First-principles data

Task: estimate the r2SCAN result for an O atom (bonded to 1 In and 2 Ga; 2.98 Å from the defect) at interstitial H (charge +1; as a hydroxyl; nearest metals Ga at 2.6 Å, Zn at 2.6 Å, In at 2.7 Å, In at 2.7 Å and In at 2.7 Å) in non-crystalline In–Ga–Zn oxide with [In]:[Ga]:[Zn] = 2:3:1 (remark: not checked against measurements; a learned potential made the glass; the structure isn't a minimum in HSE06; includes a lasting rearrangement of the glass; without the cell's charged background, about 0.2 eV higher per unit of positive charge; with the core hole its sign may differ).
Answer: initial-state O 1s core-level binding energy shift relative to the O average in the defect-free film 0.50 eV and O 1s binding energy shift without final-state effects, relative to the same atom in the absence of the defect -0.07 eV

Task: estimate the r2SCAN result for an O atom (bonded to 2 In and 1 Zn; 2.89 Å from the defect) at an O vacancy holding one H (charge +1; as H on metal; the missing O was bonded to 4 In; nearest metals In at 1.9 Å, In at 2.4 Å, In at 2.4 Å, In at 2.8 Å and Zn at 3.5 Å) in amorphous In-Zn-O with In:Zn = 2:1 (remark: not checked against measurements; a learned potential made the glass; without the cell's charged background, about 0.2 eV higher per unit of positive charge; with the core hole its sign may differ).
Answer: initial-state O 1s core-level binding energy shift relative to the O average in the defect-free film -0.18 eV and O 1s binding energy shift without final-state effects, relative to the same atom in the absence of the defect 0.00 eV

Q: What does r2SCAN give for an O atom (bonded to 3 In and 1 Ga; 2.70 Å from the defect) at an O vacancy holding one H (charge +1; as H on metal; the missing O was bonded to 3 In and 1 Ga; nearest metals In at 2.0 Å, In at 2.4 Å, Ga at 2.5 Å, In at 2.6 Å and In at 2.8 Å) in amorphous In-Ga oxide (In:Ga = 3:1) (remark: not checked against measurements; a learned potential made the glass; includes a lasting rearrangement of the glass; without the cell's charged background, about 0.2 eV higher per unit of positive charge; with the core hole its sign may differ)?
A: The initial-state O 1s core-level binding energy shift relative to the O average in the defect-free film is -0.11 eV and the O 1s binding energy shift without final-state effects, relative to the same atom in the absence of the defect is -0.01 eV.

Task: estimate the r2SCAN result for an O atom (neighbours In at 2.04 Å (which has 5 O), In at 2.12 Å (5 O), In at 2.27 Å (6 O); 3.03 Å from the defect) at an O vacancy (charge +2; the missing O was bonded to 4 In; nearest metals In at 2.6 Å, In at 2.7 Å, In at 2.7 Å, In at 2.8 Å and Zn at 3.4 Å) in amorphous In-Zn oxide (In:Zn = 1:1) (remark: not checked against measurements; a learned potential made the glass; includes a lasting rearrangement of the glass; without the cell's charged background, about 0.2 eV higher per unit of positive charge; with the core hole its sign may differ).
Answer: initial-state O 1s core-level binding energy shift relative to the O average in the defect-free film 0.35 eV and O 1s binding energy shift without final-state effects, relative to the same atom in the absence of the defect 0.41 eV

Task: estimate the r2SCAN result for an O atom (bonded to 4 Zn; 2.86 Å from the defect) at an O vacancy (charge +2; the missing O was bonded to 1 Ga and 2 Zn; nearest metals Zn at 2.0 Å, Ga at 2.0 Å, Zn at 2.2 Å, Ga at 3.2 Å and Zn at 3.2 Å) in amorphous Ga-Zn-O with Ga:Zn = 1:2 (remark: not checked against measurements; a learned potential made the glass; includes a lasting rearrangement of the glass; without the cell's charged background, about 0.2 eV higher per unit of positive charge; with the core hole its sign may differ).
Answer: initial-state O 1s core-level binding energy shift relative to the O average in the defect-free film 0.08 eV and O 1s binding energy shift without final-state effects, relative to the same atom in the absence of the defect 0.09 eV

Q: What does r2SCAN give for an O atom (bonded to 1 In and 2 Ga; 3.99 Å from the defect) (the higher in shift of 2 such) at an O vacancy holding two H (charge 0; as two H on metals; the missing O was bonded to 3 Ga; nearest metals Ga at 1.9 Å, Ga at 2.3 Å, Ga at 2.4 Å, Ga at 2.9 Å and Ga at 3.0 Å) in amorphous In-Ga-O with In:Ga = 1:2 (remark: not checked against measurements; a learned potential made the glass; with the core hole its sign may differ)?
A: The initial-state O 1s core-level binding energy shift relative to the O average in the defect-free film is 0.45 eV and the O 1s binding energy shift without final-state effects, relative to the same atom in the absence of the defect is 0.05 eV.

Task: estimate the r2SCAN result for an O atom (bonded to 3 In; 2.97 Å from the defect) at an O vacancy (charge +2; the missing O was bonded to 3 In and 1 Ga; nearest metals In at 2.2 Å, In at 2.3 Å, In at 2.5 Å, Ga at 2.6 Å and Ga at 3.1 Å) in non-crystalline In–Ga–Zn oxide with [In]:[Ga]:[Zn] = 2:1:3 (remark: not checked against measurements; a learned potential made the glass; without the cell's charged background, about 0.2 eV higher per unit of positive charge; with the core hole its sign may differ).
Answer: initial-state O 1s core-level binding energy shift relative to the O average in the defect-free film -0.20 eV and O 1s binding energy shift without final-state effects, relative to the same atom in the absence of the defect 0.04 eV

Q: What does r2SCAN give for an O atom (bonded to 1 Ga and 3 Zn; 3.70 Å from the defect) at interstitial H (charge +1; as a hydroxyl; nearest metals Zn at 2.4 Å, Zn at 2.5 Å, Zn at 2.5 Å, Zn at 2.6 Å and Zn at 2.8 Å) in amorphous Ga-Zn-O with Ga:Zn = 1:5 (remark: not checked against measurements; a learned potential made the glass; includes a lasting rearrangement of the glass; without the cell's charged background, about 0.2 eV higher per unit of positive charge; with the core hole its sign may differ)?
A: The initial-state O 1s core-level binding energy shift relative to the O average in the defect-free film is 0.26 eV and the O 1s binding energy shift without final-state effects, relative to the same atom in the absence of the defect is 0.04 eV.

Task: estimate the r2SCAN result for an O atom (neighbours Zn at 1.94 Å (which has 4 O), Zn at 1.95 Å (4 O), In at 2.11 Å (5 O); 3.9 Å from the defect) at an O vacancy (charge 0; the missing O was bonded to 1 In and 3 Zn; nearest metals Zn at 1.6 Å, Zn at 2.1 Å, Zn at 2.3 Å, In at 2.6 Å and Zn at 3.3 Å) in amorphous In-Zn-O with In:Zn = 1:5 (remark: not checked against measurements; a learned potential made the glass; with the core hole its sign may differ).
Answer: initial-state O 1s core-level binding energy shift relative to the O average in the defect-free film -0.56 eV and O 1s binding energy shift without final-state effects, relative to the same atom in the absence of the defect -0.65 eV

Task: estimate the r2SCAN result for an O atom (bonded to 3 Ga; 2.97 Å from the defect) at an O vacancy (charge 0; the missing O was bonded to 2 Ga and 1 Zn; nearest metals Ga at 1.4 Å, Ga at 1.6 Å, Zn at 2.3 Å, Ga at 2.8 Å and Ga at 3.2 Å) in amorphous Ga-Zn-O with Ga:Zn = 5:1 (remark: not checked against measurements; a learned potential made the glass; with the core hole its sign may differ).
Answer: initial-state O 1s core-level binding energy shift relative to the O average in the defect-free film -0.02 eV and O 1s binding energy shift without final-state effects, relative to the same atom in the absence of the defect 0.06 eV

Q: What does r2SCAN give for an O atom (bonded to 2 Ga and 1 Zn; 3.22 Å from the defect) at an O vacancy holding two H (charge 0; as two H on metals; the missing O was bonded to 2 Ga and 1 Zn; nearest metals Ga at 1.8 Å, Zn at 2.0 Å, Zn at 3.0 Å, Zn at 3.1 Å and Ga at 3.2 Å) in amorphous Ga-Zn-O with Ga:Zn = 1:1 (remark: not checked against measurements; a learned potential made the glass; includes a lasting rearrangement of the glass; with the core hole its sign may differ)?
A: The initial-state O 1s core-level binding energy shift relative to the O average in the defect-free film is 0.17 eV and the O 1s binding energy shift without final-state effects, relative to the same atom in the absence of the defect is 0.06 eV.

Task: estimate the r2SCAN result for an O atom (bonded to 3 Ga; 3.99 Å from the defect) at interstitial H (charge +1; as a hydroxyl; nearest metals Zn at 2.3 Å, Ga at 2.4 Å, Zn at 2.8 Å, Ga at 3.0 Å and Ga at 3.1 Å) in amorphous Ga-Zn oxide (Ga:Zn = 2:1) (remark: not checked against measurements; a learned potential made the glass; without the cell's charged background, about 0.2 eV higher per unit of positive charge; with the core hole its sign may differ).
Answer: initial-state O 1s core-level binding energy shift relative to the O average in the defect-free film -0.41 eV and O 1s binding energy shift without final-state effects, relative to the same atom in the absence of the defect 0.12 eV

Task: estimate the r2SCAN result for an O atom (bonded to 1 In and 2 Ga; to 2 In and 2 Ga without the defect; 3.34 Å from the defect) at an O vacancy holding one H (charge -1; as H on metal; the missing O was bonded to 1 In and 2 Ga; nearest metals Ga at 1.7 Å, Ga at 2.1 Å, Ga at 2.5 Å, In at 3.2 Å and In at 3.4 Å) in non-crystalline In–Ga–Zn oxide with [In]:[Ga]:[Zn] = 1:2:1 (remark: not checked against measurements; a learned potential made the glass; metals trap two of the electrons, and in HSE06 such forms are almost never as stable as charge +1; includes a lasting rearrangement of the glass; without the cell's charged background, about 0.2 eV higher per unit of positive charge; with the core hole its sign may differ).
Answer: initial-state O 1s core-level binding energy shift relative to the O average in the defect-free film 0.48 eV and O 1s binding energy shift without final-state effects, relative to the same atom in the absence of the defect -0.19 eV

Q: What does r2SCAN give for an O atom (bonded to 2 In and 2 Zn; 2.92 Å from the defect) at interstitial H (charge +1; as a hydroxyl; nearest metals Zn at 2.2 Å, Zn at 2.3 Å, Zn at 2.5 Å, Zn at 2.7 Å and Zn at 2.7 Å) in amorphous In-Zn oxide (In:Zn = 1:3) (remark: not checked against measurements; a learned potential made the glass; without the cell's charged background, about 0.2 eV higher per unit of positive charge; with the core hole its sign may differ)?
A: The initial-state O 1s core-level binding energy shift relative to the O average in the defect-free film is 0.16 eV and the O 1s binding energy shift without final-state effects, relative to the same atom in the absence of the defect is -0.07 eV.

Q: What does r2SCAN give for an O atom (bonded to 1 In and 2 Ga; 2.46 Å from the defect) at an O vacancy with one H 3.6 Å away (charge -1; as H on metal; the missing O was bonded to 2 In and 1 Ga; the metals nearest to the vacant site are Zn at 1.5 Å, In at 1.9 Å, Zn at 2.1 Å, Zn at 2.6 Å and Ga at 3.0 Å) in amorphous InGaZnO4 generated with a cooling rate of 270 K/ps (remark: not checked against measurements; a learned potential made the glass; metals trap two of the electrons, and in HSE06 such forms are almost never as stable as charge +1; includes a lasting rearrangement of the glass; without the cell's charged background, about 0.2 eV higher per unit of positive charge; with the core hole its sign may differ)?
A: The initial-state O 1s core-level binding energy shift relative to the O average in the defect-free film is -0.11 eV and the O 1s binding energy shift without final-state effects, relative to the same atom in the absence of the defect is -0.04 eV.

Q: What does r2SCAN give for an O atom (bonded to 2 Ga and 1 Zn; 2.81 Å from the defect) at an O vacancy holding two H (charge +2; as one H on metal and a hydroxyl; the missing O was bonded to 1 Ga and 3 Zn; nearest metals Zn at 1.8 Å, Zn at 1.9 Å, Ga at 2.2 Å, Zn at 2.9 Å and Ga at 3.3 Å) in amorphous In-Ga-Zn oxide (In:Ga:Zn = 1:3:2) (remark: not checked against measurements; a learned potential made the glass; without the cell's charged background, about 0.2 eV higher per unit of positive charge; with the core hole its sign may differ)?
A: The initial-state O 1s core-level binding energy shift relative to the O average in the defect-free film is 0.07 eV and the O 1s binding energy shift without final-state effects, relative to the same atom in the absence of the defect is 0.04 eV.

Task: estimate the r2SCAN result for an O atom (bonded to 3 In; to 3 In and 1 Ga without the defect; 3.36 Å from the defect) at an O vacancy (charge 0; the missing O was bonded to 4 In; nearest metals In at 1.8 Å, In at 2.1 Å, In at 2.4 Å, In at 2.6 Å and In at 3.8 Å) in non-crystalline In–Ga–Zn oxide with [In]:[Ga]:[Zn] = 3:1:1 (remark: not checked against measurements; a learned potential made the glass; with the core hole its sign may differ).
Answer: initial-state O 1s core-level binding energy shift relative to the O average in the defect-free film 0.27 eV and O 1s binding energy shift without final-state effects, relative to the same atom in the absence of the defect 0.12 eV

Q: What does r2SCAN give for an O atom (bonded to 3 In; 3.51 Å from the defect) at an O vacancy with one H 4.4 Å away (charge +1; as H on metal; the missing O was bonded to 1 In and 2 Ga; the metals nearest to the vacant site are Ga at 2.1 Å, Ga at 2.5 Å, In at 2.7 Å, In at 3.1 Å and Ga at 3.2 Å) in amorphous In-Ga-O with In:Ga = 2:1 (remark: not checked against measurements; a learned potential made the glass; without the cell's charged background, about 0.2 eV higher per unit of positive charge; with the core hole its sign may differ)?
A: The initial-state O 1s core-level binding energy shift relative to the O average in the defect-free film is -0.30 eV and the O 1s binding energy shift without final-state effects, relative to the same atom in the absence of the defect is 0.26 eV.

Q: What does r2SCAN give for an O atom (bonded to 2 In and 1 Ga; 3.96 Å from the defect) at interstitial H (charge -1; as H on metal; nearest metals Ga at 1.5 Å, Ga at 2.7 Å, Ga at 2.8 Å, Ga at 2.9 Å and Ga at 3.1 Å) in amorphous In-Ga-O with In:Ga = 1:5 (remark: not checked against measurements; a learned potential made the glass; usually not the lowest form at this charge; without the cell's charged background, about 0.2 eV higher per unit of positive charge; with the core hole its sign may differ)?
A: The initial-state O 1s core-level binding energy shift relative to the O average in the defect-free film is -0.20 eV and the O 1s binding energy shift without final-state effects, relative to the same atom in the absence of the defect is 0.07 eV.

Task: estimate the r2SCAN result for an O atom (neighbours Zn at 1.89 Å (which has 3 O), Zn at 1.96 Å (4 O), Zn at 2.00 Å (4 O), Zn at 2.05 Å (4 O); 3.11 Å from the defect) at an O vacancy (charge 0; the missing O was bonded to 2 In and 2 Zn; nearest metals In at 1.5 Å, Zn at 1.9 Å, Zn at 2.4 Å, In at 2.5 Å and Zn at 2.9 Å) in amorphous In-Zn-O with In:Zn = 1:2 (remark: not checked against measurements; a learned potential made the glass; includes a lasting rearrangement of the glass; with the core hole its sign may differ).
Answer: initial-state O 1s core-level binding energy shift relative to the O average in the defect-free film 0.05 eV and O 1s binding energy shift without final-state effects, relative to the same atom in the absence of the defect 0.34 eV

Q: What does r2SCAN give for an O atom (bonded to 2 In, 1 Ga and 1 Zn; 2.83 Å from the defect) at an O vacancy holding two H (charge 0; as two H on metals; the missing O was bonded to 4 In; nearest metals In at 2.1 Å, In at 2.2 Å, In at 2.5 Å, In at 2.5 Å and Ga at 3.6 Å) in amorphous In-Ga-Zn oxide (In:Ga:Zn = 3:1:2) (remark: not checked against measurements; a learned potential made the glass; with the core hole its sign may differ)?
A: The initial-state O 1s core-level binding energy shift relative to the O average in the defect-free film is 0.68 eV and the O 1s binding energy shift without final-state effects, relative to the same atom in the absence of the defect is 0.01 eV.

Q: What does r2SCAN give for an O atom (bonded to 2 In and 2 Zn; 3.44 Å from the defect) at an O vacancy (charge +2; the missing O was bonded to 2 In and 1 Ga; nearest metals In at 2.3 Å, In at 2.3 Å, Ga at 3.2 Å, Ga at 3.3 Å and Ga at 3.3 Å) in non-crystalline In–Ga–Zn oxide with [In]:[Ga]:[Zn] = 1:1:2 (remark: not checked against measurements; a learned potential made the glass; includes a lasting rearrangement of the glass; without the cell's charged background, about 0.2 eV higher per unit of positive charge; with the core hole its sign may differ)?
A: The initial-state O 1s core-level binding energy shift relative to the O average in the defect-free film is -0.07 eV and the O 1s binding energy shift without final-state effects, relative to the same atom in the absence of the defect is 0.11 eV.

Q: What does r2SCAN give for an O atom (bonded to 2 In and 1 Ga; 3.46 Å from the defect) at interstitial H (charge -1; as a hydroxyl; nearest metals Ga at 2.3 Å, In at 2.3 Å, In at 2.6 Å, In at 2.9 Å and Ga at 2.9 Å) in non-crystalline In–Ga–Zn oxide with [In]:[Ga]:[Zn] = 3:2:1 (remark: not checked against measurements; a learned potential made the glass; it may ionize in a larger cell; metals trap two of the electrons, and in HSE06 such forms are almost never as stable as charge +1; without the cell's charged background, about 0.2 eV higher per unit of positive charge; with the core hole its sign may differ)?
A: The initial-state O 1s core-level binding energy shift relative to the O average in the defect-free film is -0.13 eV and the O 1s binding energy shift without final-state effects, relative to the same atom in the absence of the defect is -0.03 eV.

Q: What does r2SCAN give for an O atom (bonded to 4 Zn; 2.62 Å from the defect) at interstitial H (charge -1; as H on metal; nearest metals Zn at 1.7 Å, In at 1.9 Å, Zn at 2.2 Å, Zn at 3.3 Å and Zn at 3.3 Å) in non-crystalline In–Ga–Zn oxide with [In]:[Ga]:[Zn] = 5:1:6 (remark: not checked against measurements; a learned potential made the glass; usually not the lowest form at this charge; without the cell's charged background, about 0.2 eV higher per unit of positive charge; with the core hole its sign may differ)?
A: The initial-state O 1s core-level binding energy shift relative to the O average in the defect-free film is 0.08 eV and the O 1s binding energy shift without final-state effects, relative to the same atom in the absence of the defect is -0.57 eV.